{"compound": "Ir(001)/bixbyite-type Sc2O3(110)", "method": "r2SCAN+rVV10", "remark": "this method failed a lab check: a work of adhesion's change between two substrates", "ideal work of separation [J/m²]": 1.73, "W_adh (upper limit 2 × metal surface energy) [J/m²]": 1.73, "θ_c [deg]": 121}
{"compound": "interfacial P impurity on an silicon lattice site, TiN(111) on 4H-SiC(0001)", "system": "0.76×10¹⁴ per cm²", "method": "r2SCAN", "remark": "the reference site may not be converged; an idealized interface; this method failed its lab check on Si and Ge", "segregation energy from bulk 4H-SiC [eV]": -0.85}
{"compound": "Ga-doped type-A NiSi2/Si(111) interface (Ga on Si site)", "system": "1.95×10¹⁴ per cm²", "method": "HSE06", "remark": "an idealized interface; the same calculation in r2SCAN failed its lab check", "barrier height for electrons (Φ_B,n) [eV]": 0.81, "valence-band Schottky barrier [eV]": 0.34}
{"compound": "Fm-3m MgSe(100) on Pm-3m CsAu(100)", "method": "r2SCAN+rVV10", "ideal work of separation [J/m²]": 0.42, "minimum distance across the interface d_min [Å]": 2.70, "interface dipole potential [eV]": -0.17}